According to DFT (LDA), V_Ge^0 (next to 2 Ge, 3 Si and 5 W) in WGeSi in Fmm2, no. 42 (27 atoms per supercell, pure elements as reference) (remark: doubtful: it includes the strain energy of another functional's geometry) has a formation energy E_f of 2.13 eV.

According to DFT-PBEsol, the AlB2N2P (100) surface in Imm2, no. 44 (d_slab = 6.4 Å) has a density of states within about 0.2 eV of the Fermi energy of 0.079 states/eV per atom.

According to vdW-DF2, a nanosheet of Janus SnSSe (2-layer) (remark: doubtful) has an electron affinity (EA) of 5.68 eV.

At the DFT (r2SCAN) level, V_Sc^0 (site 2 of 2) in ordered Sc0.8Ga0.2N in R-3m, no. 166 (40 atoms per supercell, pure elements as reference) (remark: doubtful: it includes the strain energy of another functional's geometry) shows a formation energy E_f of 9.82 eV.